Simulation summary

## tetragonal CoLaSi (P4/nmm)
r2SCAN+rVV10 results
root-mean-square displacement of La along one axis at 0 K: 0.035 Å
root-mean-square displacement of Co along one axis at 0 K: 0.041 Å
root-mean-square displacement of Si along one axis at 0 K: 0.048 Å